DFT results

Task: estimate the GGA-PBE result for ordered Ta0.5Nb2.5Mo3Al2 [C2] (-1.2% (001) biaxial strain).
Answer: cell volume per atom 16 Å³ per atom

Q: What does r²SCAN give for ordered InSbP0.5As1.5 [Pmm2]?
A: The DOS near EF (about ±0.2 eV) is 0.233 states/eV per atom.

Task: estimate the LDA result for ordered Ba0.5Sr0.5TiSe3 [P4/mmm] (pressure: 8 GPa) (remark: doubtful).
Answer: DOS near EF (about ±0.2 eV) 0.311 states/eV per atom

Task: estimate the GGA-PBE result for delta′-NbN (under uniaxial strain of +0.8% in the [0001] direction).
Answer: DOS near EF (about ±0.2 eV) 0.196 states/eV per atom, mean Fermi speed 4.558 10⁵ m/s, strain energy 1.149 meV per atom and longitudinal stress in uniaxial tension (+) or compression (−) 4.327 GPa

Q: What does PW91 give for Ba2LaNbO6 [C2/m] (-1% biaxial strain in the (100) plane)?
A: The conduction-band effective mass is 0.76 m_e.

Q: What does GGA-PBE give for Hf2SnSiO8 [I-4m2] (+3% biaxial strain in the (001) plane)?
A: The strain energy is 21.20 meV per atom and the mean in-plane stress σ∥ (positive = tensile) is 8.734 GPa.

Task: estimate the CHGNet 0.3.0 (machine-learned potential) result for CuAu-ordered InGaSb2 [P-4m2].
Answer: cell volume per atom 33 Å³ per atom

Task: estimate the GW (G0W0 from PBE) result for the hafnium carbide HfC [P63mc].
Answer: calculated direct gap Eg,dir 1.154 eV